DFT results

Compound & Case & Functional & Remark & Result \\
\hline
perovskite CaTiO3 with 2 Pb for Ca in 8 formula units & one quasi-random cell, stress-free, space group P42mc & r2SCAN+rVV10 & not checked against measurements & fraction of O character at the top of the valence band 0.73; fraction of Pb character at the top of the valence band 0.23; Ti contribution to the conduction band minimum 0.95 \\
perovskite cell of 8 BaTiO3 units with co-substitution of 4 Ba by Nd and 4 Ti by Al & one SQS, stress-free, space group Cc & r2SCAN+rVV10 & not checked against measurements; 4f levels left out & fraction of O character at the top of the valence band 0.96; Ti contribution to the conduction band minimum 0.89; O contribution to the conduction band minimum 0.08 \\
Ba5Sn4O13 member of the Ruddlesden-Popper homologous series & I4/mmm, cell relaxed at zero pressure & r2SCAN+rVV10 & not checked against measurements & fraction of O character at the top of the valence band 0.99; Sn contribution to the conduction band minimum 0.63; O contribution to the conduction band minimum 0.36 \\
rock-salt CaO with 2 Ba for Ca in 16 formula units & one quasi-random cell, stress-free, space group Fmmm & r2SCAN+rVV10 & not checked against measurements & fraction of O character at the top of the valence band 0.92; fraction of Ba character at the top of the valence band 0.06; Ca contribution to the conduction band minimum 0.81; Ba contribution to the conduction band minimum 0.15 \\
anatase-phase TiO2 in which 1 In and 1 Ta replace Ti atoms in a cell of 16 formula units & lowest-energy ordering sampled, stress-free Pm structure & r2SCAN+rVV10 & not checked against measurements & fraction of O character at the top of the valence band 0.96; Ti contribution to the conduction band minimum 0.98 \\